DFT results

| formula | symmetry | system | theory | VBM depth below vacuum [eV] |
|---|---|---|---|---|
| CdZn4O5 | I-4 | (100) surface, 7.3 Å film | r²SCAN | 6.11 |